DFT results

r2SCAN+rVV10//rev-vdW-DF2 run on surface reaction Ru(PF3)5_ads → Ru(PF3)4_ads + PF3_ads on Ru(0001) with an I precoverage of 2.5 × 10¹⁴ atoms/cm², 1.59 nm² surface supercell (remark: the same calculation in rev-vdW-DF2 missed its lab check on clean surfaces' barriers; the layer has a lower arrangement that the search missed; the search may have missed a lower arrangement of the layer; the saddle is mainly another motion than the bond's breaking; a reactant or product has no intact minimum; the clean surface's value is doubtful; further bonds break past the saddle) finished: change in transition-state energy from the clean surface, with both energies relative to the gas = 0.01 eV
r2SCAN+rVV10//rev-vdW-DF2 run on the reaction MoCp(CO)2(NO)* → MoCp(CO)2* + NO* on Mo(110) precovered with 1.7 (Cp) per nm², 1.75 nm² cell (remark: the same calculation in rev-vdW-DF2 missed its lab check on clean surfaces' barriers; the barrier may be too high, as the path starts above the reactants' lowest state; the clean surface's value is doubtful) finished: change in transition-state energy from the clean surface, with both energies relative to the gas = -0.07 eV